transition-state theory on HSE06-D3(BJ)//r²SCAN+rVV10 with a CCSD(T) cluster correction run on hydroxylated α-cristobalite SiO2(101) (single silanols, 4.9 OH/nm²), reaction O-AlEt2* + H2O2 → O-AlEt(OOH)* + C2H6 (co-reactant's ligand exchange; following O-H* + AlEt3 → O-AlEt2* + C2H6; the grafted Al is bonded to one O and one OH of the surface), 1.63 nm² cell (remark: r2SCAN+rVV10 missed its lab check on barriers) finished: log10 of the rate constant of crossing the barrier in s⁻¹ (from the adsorbed state, 300 °C) = 5.1, log10 of the rate constant of crossing the barrier in s⁻¹ (from the adsorbed state, 400 °C) = 6.2
transition-state theory on rev-vdW-DF2//r²SCAN+rVV10 run on H-covered Si(001)-2×1, reaction SiCl4(g) + H* → SiCl3* + HCl(g) (exchange with a surface group; the two bonds swap partners) at a surface Si atom, 2.36 nm² cell (remark: not checked against measurements; another reaction may be faster) finished: log10 of the rate constant of crossing the barrier in s⁻¹ (from the adsorbed state, 800 °C) = 4.5
transition-state theory on r²SCAN+rVV10 run on amorphous Si3N4 slab bearing 4.3 NH2 and 4.3 NH per square nanometer of surface, etch step (*N)3SiF + HF(g) + HF(g) → (*N)2SiF2 + *NH + HF(g) (HF breaking the Si-N back bond, with a second HF as the proton's relay), at the Si that starts bonded to F at 1.60, N at 1.73, N at 1.76 and N at 1.78 Å, whose 1.78 Å bond breaks, 1.16 nm² cell (remark: this method missed its lab check on barriers; a higher saddle may lie on the way; a proton is already shared or passed in the adsorbed state; its edge-sharing tetrahedra may be unusually reactive; one patch of a glass that a learned potential made; one site of one small amorphous model; the surface is metastable, as it has a lower form) finished: log10 of the rate constant of crossing the barrier in s⁻¹ (from the adsorbed state, 25 °C) = -0.2, log10 of the rate constant of crossing the barrier in s⁻¹ (from the adsorbed state, 250 °C) = 5.3, log10 of the rate constant of crossing the barrier in s⁻¹ (from the adsorbed state, 600 °C) = 8.3